DFT (PBEsol) run on ZrPd2Au [I4/mmm], (100) surface, 6.0 Å film finished: density of states N(E) averaged over approximately E_F ± 0.2 eV = 0.894 states/eV per atom
SCAN+rVV10 run on BaZnIn3 [I4mm], (100) surface, 9.4 Å film finished: density of states N(E) averaged over approximately E_F ± 0.2 eV = 0.561 states/eV per atom
WC run on HgTi, (101) slab, thickness ≈ 14 Å, Cd substituted for the outermost Hg finished: density of states N(E) averaged over approximately E_F ± 0.2 eV = 1.124 states/eV per atom, spin polarisation near the Fermi level = 1.81 %, maximum spin magnetic moment on a single atom = 1.333 μ_B
hybrid DFT (HSE06) run on AlCuNiTi [F-43m, cubic], (110) surface plane, t_film = 10.4 Å finished: density of states N(E) averaged over approximately E_F ± 0.2 eV = 0.334 states/eV per atom
DFT (PBEsol) run on Ga2MoNb2 [P4/mbm, tetragonal], (100) surface plane, t_film = 13.5 Å finished: density of states N(E) averaged over approximately E_F ± 0.2 eV = 0.652 states/eV per atom
hybrid DFT (HSE06) run on HfGe, (001) slab, thickness ≈ 10 Å, Pb substituted for the outermost Ge finished: density of states N(E) averaged over approximately E_F ± 0.2 eV = 0.446 states/eV per atom
DFT (PBEsol) run on AuRhNb [I4mm, tetragonal], (100) surface plane, t_film = 8.4 Å finished: density of states N(E) averaged over approximately E_F ± 0.2 eV = 0.898 states/eV per atom
DFT-LDA run on AuY, (100) slab, approximately 11 Å thick finished: density of states N(E) averaged over approximately E_F ± 0.2 eV = 0.715 states/eV per atom
DFT (r2SCAN) run on AuVNb2 [P4/mmm, tetragonal] finished: density of states N(E) averaged over approximately E_F ± 0.2 eV = 0.850 states/eV per atom, ⟨v_F⟩ = 3.963 10⁵ m/s
optB88-vdW run on Al4Mo [I4/m, tetragonal] finished: density of states N(E) averaged over approximately E_F ± 0.2 eV = 0.513 states/eV per atom
DFT (PBEsol) run on Hf2CSe [R3m], (11-20) surface, 8.4 Å film finished: density of states N(E) averaged over approximately E_F ± 0.2 eV = 0.437 states/eV per atom
DFT (PBEsol) run on Zr2Hf4CN5 [C2/m, monoclinic], (010) surface plane, t_film = 14.5 Å finished: density of states N(E) averaged over approximately E_F ± 0.2 eV = 0.338 states/eV per atom
DFT (r2SCAN) run on FeNbGe2 [P4/nmm], (100) surface, 3.6 Å film finished: density of states N(E) averaged over approximately E_F ± 0.2 eV = 0.459 states/eV per atom, spin polarisation near the Fermi level = 9.02 %, maximum spin magnetic moment on a single atom = 2.641 μ_B
DFT (PBEsol) run on MgIr2Sn2 [P-3m1], (11-20) surface, 8.9 Å film finished: density of states N(E) averaged over approximately E_F ± 0.2 eV = 0.564 states/eV per atom
DFT (PBEsol) run on Ag2Pt5Mg [I4/mmm, tetragonal], (100) surface plane, t_film = 5.9 Å finished: density of states N(E) averaged over approximately E_F ± 0.2 eV = 0.926 states/eV per atom
HISS run on AlMn4C2As [P-6m2, hexagonal], (11-20) surface plane, t_film = 5.8 Å finished: density of states N(E) averaged over approximately E_F ± 0.2 eV = 0.309 states/eV per atom, spin polarisation near the Fermi level = 16.32 %, maximum spin magnetic moment on a single atom = 3.314 μ_B
LDA+SOC run on PdAuSb2 [P-3m1] finished: density of states N(E) averaged over approximately E_F ± 0.2 eV = 0.427 states/eV per atom, ⟨v_F⟩ = 7.245 10⁵ m/s
HSE03 run on Ti4Ru [R-3m] finished: density of states N(E) averaged over approximately E_F ± 0.2 eV = 0.612 states/eV per atom
rev-vdW-DF2 run on ZnMoNb2 [P4/mmm, tetragonal], (110) surface plane, t_film = 6.9 Å finished: density of states N(E) averaged over approximately E_F ± 0.2 eV = 1.008 states/eV per atom
hybrid DFT (HSE06) run on BaCaZn [P4/mmm], (110) surface, 5.5 Å film (remark: doubtful) finished: density of states N(E) averaged over approximately E_F ± 0.2 eV = 0.872 states/eV per atom
DFT (PBEsol) run on Pd2Ni6N, (111) film, about 8 Å thick (on the ordered crystal's own axes), with Cu for the outermost Ni finished: density of states N(E) averaged over approximately E_F ± 0.2 eV = 1.033 states/eV per atom, spin polarisation near the Fermi level = -22.75 %, maximum spin magnetic moment on a single atom = 0.239 μ_B
hybrid DFT (HSE06) run on AgTi2Zr3 [P4/mmm, tetragonal] finished: density of states N(E) averaged over approximately E_F ± 0.2 eV = 0.883 states/eV per atom
DFT (PBEsol) run on BiCu2Sc2 [P4/mbm, tetragonal] finished: density of states N(E) averaged over approximately E_F ± 0.2 eV = 0.416 states/eV per atom, Hill shear modulus = 45.22 GPa, Young's modulus E in the Hill approximation = 116.2 GPa, c11 = 158.1 GPa, c12 = 58.40 GPa, c13 = 65.31 GPa
BLYP run on CuRhTi [I4mm, tetragonal] finished: density of states N(E) averaged over approximately E_F ± 0.2 eV = 0.492 states/eV per atom, ⟨v_F⟩ = 2.948 10⁵ m/s